With TASK, we obtain for interstitial O near the Ge(001)/GeO2 interface (1.2 Å into Ge, measured from interface 1, 2 Ge bonds (q = 0), 2 Ge bonds (q = -2)) (remark: one site in one model; one charge is only metastable; the defect moves or rebonds away from this site; not converged with the cell's size; the same calculation in HSE06 missed its lab check) an energy of the 0/-2 charge transition level above the valence-band maximum of germanium of 0.86 eV.
Calculations on interstitial H near the interface of HfO2 on Ge(001) (5.3 Å into the Ge from interface 2, the lower (001) face of Ge against HfO2, bonded to 2 Ge at charge +1, bonded to 1 Ge at charge -1) with DFT-r2SCAN (remark: one site in one model; a metastable level in HSE06; its depth differs with its charge; the same calculation in HSE06 missed its lab check) yield an energy of the +1/0 charge transition level above the valence-band maximum of germanium of 0.26 eV.